[r2SCAN] Lu3HfN4 (Cmmm): crystallographic density Dx = 12.41 g/cc, energy relative to competing phases = 0 meV atom⁻¹, cohesive energy of the solid = 6.88 eV per atom, DOS at EF = 0.13 per eV per atom
[r2SCAN+D4] Li4Cu2Te3 (P-3m1): shear elastic modulus = 23 GPa, modulus of elasticity = 58 GPa
[HSE06] calcium dioxide (CaO2) (C2/c): calculated E_gap = 5.30 eV
[r2SCAN+rVV10] Cs4HgCdSn2 (C2/m), (010) surface: γ_surf = 0.23 J/m^2
[Meep, on r2SCAN+rVV10] Ta4W3Sn (Im-3m): wire-grid PER at 248 nm = 35.4 dB, WGP transmission T (λ = 248 nm) = 47 %
[Boltzmann equation in r2SCAN+rVV10] ordered W0.5Mo0.5S2 (Pmmn), temperature: 300: average κ_lat (r2SCAN+vdW, 300 K) = 56.9 W/mK, smallest principal value of the lattice thermal conductivity tensor at room temperature from the Boltzmann transport equation with r²SCAN = 2.25 W/mK, ratio of maximum to minimum directional lattice thermal conductivity at room temperature from the Boltzmann transport equation with the r2SCAN functional = 42.50, average phonon broadening relative to mode frequency at room temperature from the BTE with the r2SCAN functional = 0.19 %, off-diagonal fraction κOD/κL at room temperature (BTE, r2SCAN) = 0.08 %
[r2SCAN] LiCa3La3Mg6Au8Te6 (P4/nmm): net magnetization = 0.00 μB/atom
[r2SCAN] La3Mg2N4 (R-3m): net magnetization = 0.00 μB/atom
[evGW0 from r2SCAN] Al2SiCN2 (Cmc2_1): minimum direct band gap (evGW0) = 5.75 eV
[r2SCAN] AgPSe (Cmc2_1): crystallographic density Dx = 5.23 g/cc, energy relative to competing phases = 72 meV atom⁻¹, cohesive energy of the solid = 3.00 eV per atom
[r2SCAN] AlB2-type LuB2 (P6/mmm): net magnetization = 0.00 μB/atom
[Boltzmann equation in the hybrid HSE06+D3] GePS (P222_1) (remark: relaxed again to a b axis 9% shorter than its try's): HSE06 anisotropy ratio (max/min) of the lattice thermal conductivity at room temperature = 5.8, HSE06 BTE fraction of phonon thermal conductivity arising from intermode tunneling at room temperature = 0.97 %, average frequency-normalised phonon broadening at room temperature at the HSE06 level = 0.6 %, HSE06 lattice thermal conductivity along the least conductive direction at room temperature = 1.99 W/mK, mean phonon thermal conductivity at room temperature from Boltzmann transport with the HSE06 hybrid functional = 8.13 W/mK
[strained cells' stresses (r2SCAN)] stannic selenide (SnSe2) (I-42d), temperature: 900, bands: hse06, carriers: holes, doping: 19: P-wave modulus M as provided to AMSET = 24 GPa
[G0W0@r2SCAN (with r2SCAN's spin-orbit coupling added)] BAsO3 (P212121): calculated G0W0+SOC direct band gap = 7.89 eV, calculated G0W0+SOC direct–fundamental gap difference = 0.12 eV
[r2SCAN] LuScAl6 (Fm-3m): net magnetization = 0.00 μB/atom
[r2SCAN] ordered Sn0.5Ge0.5 (10-14) surface (R-3m): γ_surf = 0.78 J/m^2
[strained cells' stresses (r2SCAN+rVV10)] CuAu3Ga2Al2Te8 (P2): P-wave modulus M as provided to AMSET = 45 GPa
[r2SCAN] Sc2ReTc3 (11-22) surface (P6_3/mmc): γ_surf = 2.53 J/m^2
[r2SCAN] V3Fe2SiN (Fd-3m), nonmagnetic calculation: calculated E_gap = 0.00 eV
[PBEsol] bismuth sesquioxide (Bi2O3) (Pbca), (210) surface plane: γ_surf = 0.19 J/m^2
[r2SCAN] LiSrAlF6 (P-31c): electronic dielectric permittivity εel (r2SCAN meta-GGA) = 1.97
[r2SCAN] NaIn2GaF6 (Fm-3m): V/N = 14.8 Å³ per atom
[r2SCAN] D03 Fe3Ni (211) surface: γ_surf = 2.55 J/m^2
[r2SCAN+rVV10] CsYHf2Te6 (Cmc2_1): net magnetization = 0.00 μB/atom
[r2SCAN+U] Ti2TaNbO8 (P1): heat of formation = -3.18 eV per atom
[r2SCAN+rVV10] VS3 (P2_1/m): net magnetization = 0.00 μB/atom
[Boltzmann equation in PET-MAD, on a structure that the potential relaxed and DFT didn't] MgZn3Se4 (P-43m), temperature: 300: relative weight of the Wigner coherence term in κ_lat at room temperature (BTE with an ML interatomic potential) = 1.60 %, fraction of the scattering of heat-carrying phonons arising from four-phonon (4ph) processes at room temperature in a Boltzmann transport calculation with a machine learning interatomic potential (MLIP) = 15.6 %, phonon mean-free-path at a normalised accumulated thermal conductivity of 0.5 at room temperature (Peierls–Boltzmann equation, ML interatomic potential) = 113.7 nm, lattice contribution to the a-axis thermal conductivity at room temperature (MLFF + BTE) = 14.50 W/mK, κph,b (300 K, MLIP + BTE) = 14.50 W/mK, lattice thermal conductivity κL in the c direction at room temperature from the phonon BTE with a machine learning interatomic potential = 14.50 W/mK
[r2SCAN+rVV10] InGeSiP (Pmm2): V/N = 23.2 Å³ per atom
[r2SCAN] Zn4Ga3B3O13 (P-43n): bulk modulus K = 152 GPa
[perturbation theory (r2SCAN)] ZrSn2Se4 (Pbam): optical dielectric constant (AMSET input) = 9.9
[r2SCAN] strontium gallate (SrGa2O4) (Pnma): shear elastic modulus = 89 GPa, modulus of elasticity = 228 GPa
[r2SCAN] TaNb2Sn (P4_2/mmc): crystallographic density Dx = 10.83 g/cc, energy relative to competing phases = -2 meV atom⁻¹, cohesive energy of the solid = 6.20 eV per atom, DOS at EF = 1.07 per eV per atom